compound	symmetry	system	lab value	method	remark	result
Ti6CoZn	I4/mmm	-	-	hybrid DFT (HSE06)	-	density of states within about 0.2 eV of the Fermi energy 0.562 states/eV per atom; DOS spin polarization near EF 5.65 %; largest local spin magnetic moment μ_spin 1.804 μ_B
CaPdPtGe₂	No. 119	-	-	hybrid DFT (HSE06)	-	density of states within about 0.2 eV of the Fermi energy 0.404 states/eV per atom
Fe₂AsI	No. 160	-	-	DFT (PBEsol)	doubtful	density of states within about 0.2 eV of the Fermi energy 1.029 states/eV per atom
Sc₄CSeS₂	No. 74	Imma-ordered, unlike-pair fraction 46%	-	DFT (PBEsol)	-	average volume per atom 17 Å^3/atom
Cd2Hg2Se3S	Pm	-	-	hybrid DFT (HSE06)	-	calculated Eg (direct) 0.749 eV; median optical excitation energy 5.087 eV
Ga₆InN₂As₅	No. 8	-	-	DFT (r2SCAN)	-	mass density 5.661 g cm⁻³; ⟨dNN⟩ 2.258 Å; lattice constant a 12.54 Å; lattice parameter b 3.836 Å; c 11.45 Å; β angle of the conventional unit cell 94.71 degrees
HfZrPt2Pd4	P4/mmm	+1.6% biaxial strain in the (110) plane	-	hybrid DFT (HSE06)	doubtful: the average over energy may be far from the value at the Fermi level itself, and can even change the other way	density of states within about 0.2 eV of the Fermi energy 0.167 states/eV per atom
PbSn2Mg2Te5	I4mm	+3% uniaxial strain along [110]	-	MACE-MPA-0 (machine-learned potential)	-	average volume per atom 32 Å^3/atom
Zr₄B₂SbS	No. 187	-	-	vdW-DF	-	average volume per atom 18 Å^3/atom
RhNi₆Ag	No. 123	-	-	PET-OMat-S (machine-learned potential)	-	elastic stiffness coefficient c44 106.7 GPa; VRH Poisson's ratio 0.312; polycrystalline longitudinal sound velocity 5.457 km s⁻¹; polycrystalline transverse sound velocity 2.851 km s⁻¹; Debye temperature from elastic wave velocities 413.7 K
MgCd₃ZnS₃Se₂	No. 1	P1-ordered, unlike-pair fraction 47%	-	SevenNet-0 (machine-learned potential)	-	polycrystalline transverse sound velocity 1.892 km s⁻¹; Debye temperature from elastic wave velocities 215.0 K
FePd₆Ni₂	No. 69	under biaxial strain of +1.2% in the (001) plane	-	DFT (PBEsol)	-	calculated E_gap 0.0 eV
SrNbSe₃	No. 221	-	-	hybrid DFT (HSE06)	-	compression modulus 78 GPa
TiFeO3	R-3c	-	TiFeO3 (R-3): ordered moment 4 μB (for Fe, approximate, neutron diffraction)	hybrid DFT (HSE06)	not the ground state	largest local spin magnetic moment μ_spin 3.711 μ_B
FePt	No. 51	-	FePt (CuAuI type, P4/mmm): ordered moment 2.8 μB (for Fe, 300 K, ordered, moment parallel to c, neutron diffraction)	optB88-vdW	-	density of states within about 0.4 eV of the Fermi energy 0.818 states/eV per atom; largest local spin magnetic moment μ_spin 2.733 μ_B
La₂S₂HF	No. 59	-	-	DFT (r2SCAN)	-	average volume per atom 19 Å^3/atom
Sr2NaO2I	R-3m	on the lattice of Sr2AgO2I	-	hybrid DFT (HSE06)	-	calculated E_gap 2.7 eV
MgSiB4	Immm	-	-	DFT (r2SCAN)	-	average volume per atom 9 Å^3/atom
Ti15Cd6Bi2As	Fmmm	-	-	DFT (PBEsol)	-	average volume per atom 17 Å^3/atom
In₃AlP₂Sb₂	No. 6	-	-	SevenNet-l3i5 (machine-learned potential)	-	ΔEf -0.2 eV/atom
LuCo	No. 221	-	-	SCAN	doubtful: it includes the strain energy of another functional's geometry	ΔEf -0.3 eV/atom
rutile VO₂	-	-3% [110] uniaxial strain	-	DFT (r2SCAN)	-	density of states within about 0.2 eV of the Fermi energy 0.471 states/eV per atom; DOS spin polarization near EF 100 %; largest local spin magnetic moment μ_spin 1.143 μ_B; strain energy per atom 14.50 meV per atom; applied uniaxial stress (σ > 0 for tension) -15.74 GPa
Ba2Au2Sn	C2/c	-	-	DFT (PBEsol)	-	Debye temperature from elastic wave velocities 156.0 K
HfV₃O₆	No. 148	(0001) in-plane biaxial strain of -2.4%, no out-of-plane cell relaxation	-	DFT (r2SCAN)	-	avg. in-plane stress (+ = tension) -9.495 GPa